DFT results

Within PW91, a freestanding sheet of PbO (biaxial in-plane strain ε = +1%) is found to have a conduction band minimum below the vacuum level of 2.14 eV.
Within optB88-vdW, a freestanding sheet of ordered InSe0.5S0.5 (biaxial in-plane strain ε = +0.5%) (remark: doubtful) is found to have a conduction band minimum below the vacuum level of 4.72 eV.
A freestanding sheet of ordered Sn0.5Ge0.5Se2 was studied in PBE, where its conduction band minimum below the vacuum level equals 5.55 eV.
A sheet of SrO was studied in r2SCAN, where its conduction band minimum below the vacuum level equals 0.95 eV.
A freestanding sheet of GaTe (biaxial in-plane strain ε = +1.5%) was studied in LDA, where its conduction band minimum below the vacuum level equals 4.04 eV.
A freestanding sheet of PtSSe (lattice parameters set to SnSSe values) was studied in rSCAN (remark: doubtful), where its conduction band minimum below the vacuum level equals 5.16 eV.
A freestanding sheet of GeSSe was studied in PBEsol (remark: doubtful), where its conduction band minimum below the vacuum level equals 5.54 eV.
A freestanding sheet of Sb2SeTe2 (biaxial in-plane strain ε = +2.4%) was studied in LDA (remark: doubtful), where its conduction band minimum below the vacuum level equals 4.73 eV.